Calculated properties

BaPd2Se4 (space group P21/m) by r²SCAN+rVV10 shifted to the HSE06 gap → long-wavelength refractive index 3.27, ion-clamped dielectric constant 10.7, refractive index at 589 nm 4.39, long-wavelength birefringence 0.226, birefringence at 589 nm 0.337, direct absorption edge (α = 1 μm⁻¹) 1.44 eV
Eu2Cu(SO4)2(OH)4 (space group P21/c) by r²SCAN+U → occupation n_1s per H atom 0.3, occupied H 1s band centre relative to the VBM -6.02 eV, occupation n_3p per S atom 1.2, occupied S 3p band centre relative to the VBM -6.91 eV, occupation n_2p per O atom 4.9, occupied O 2p band centre relative to the VBM -3.54 eV
Cs2KPuO5 (space group Immm) by DFT-HSE06 → theoretical E_gap 3.13 eV
HfOSCl6 (space group P21/c) by r²SCAN+rVV10 → mean atoms-in-molecules (AIM) charge on Hf 2.51 e, mean atoms-in-molecules (AIM) charge on O -1.33 e, mean atoms-in-molecules (AIM) charge on S 1.72 e, mean atoms-in-molecules (AIM) charge on Cl -0.48 e